Computed values

hcp Tl was studied in DFT-PBE, where its D(E) averaged from about 0.2 eV below to about 0.2 eV above EF equals 0.444 states/eV per atom, its Drude plasma energy ħω_p averaged over directions equals 7.032 eV, its free-carrier plasma energy in the ab plane equals 6.505 eV, its unscreened plasma frequency along c equals 7.981 eV, its product of resistivity and electron mean free path, averaged over directions equals 11.96 10⁻¹⁶ Ω m² and its resistivity–mean free path product in the basal plane equals 13.99 10⁻¹⁶ Ω m². Within DFT-PBE, BC2As [Pmm2] is found to have a D(E) averaged from about 0.2 eV below to about 0.2 eV above EF of 0.015 states/eV per atom. Nb4AlSiC2 [No. 6] (at 20 GPa) was studied in DFT-PBEsol, where its D(E) averaged from about 0.2 eV below to about 0.2 eV above EF equals 0.372 states/eV per atom. Sn2SiGe3 [No. 44] (-0.5% biaxial strain in the (001) plane) was studied in RPBE, where its D(E) averaged from about 0.2 eV below to about 0.2 eV above EF equals 0.041 states/eV per atom. PdTaNbS6 [Cm] (+2.25% uniaxial strain along [010], other dimensions held) was studied in vdW-DF2, where its D(E) averaged from about 0.2 eV below to about 0.2 eV above EF equals 0.115 states/eV per atom. Within DFT (LDA), tungsten tin telluride (WSnTe4) [No. 156] is found to have a D(E) averaged from about 0.2 eV below to about 0.2 eV above EF of 0.592 states/eV per atom. Within DFT-PBEsol, calcium zirconium tin carbide (Ca3Zr3Sn2C2) [No. 115] (-0.5% biaxial strain in the (100) plane) is found to have a D(E) averaged from about 0.2 eV below to about 0.2 eV above EF of 0.494 states/eV per atom, an energy difference ΔE with respect to the unstrained lattice of 0.751 meV atom⁻¹ and an average in-plane normal stress (+ tensile, − compressive) of -1.098 GPa. Within DFT-PBEsol, calcium lanthanum nickel oxide (CaLaNi2O6) [No. 225] (remark: doubtful) is found to have a D(E) averaged from about 0.2 eV below to about 0.2 eV above EF of 0.749 states/eV per atom and a spin polarisation near the Fermi level of -48.32 %. Within DFT (LDA), HfSi [Cmmm] is found to have a D(E) averaged from about 0.2 eV below to about 0.2 eV above EF of 0.385 states/eV per atom. nickel cobalt sulfide (NiCo2S4) [No. 12] was studied in DFT (LDA), where its D(E) averaged from about 0.2 eV below to about 0.2 eV above EF equals 0.628 states/eV per atom. CuSn3O4 [P4/mmm] (on the lattice of CdSn3O4) was studied in DFT-PBEsol, where its D(E) averaged from about 0.2 eV below to about 0.2 eV above EF equals 0.524 states/eV per atom and its maximum atom-resolved spin moment equals 0.001 Bohr magnetons. CoAg3 intermetallic [No. 166] was studied in TPSS, where its D(E) averaged from about 0.2 eV below to about 0.2 eV above EF equals 0.591 states/eV per atom, its average electron speed at the Fermi level equals 5.041 10⁵ m/s, its spin polarisation near the Fermi level equals -53.35 % and its maximum atom-resolved spin moment equals 1.897 Bohr magnetons.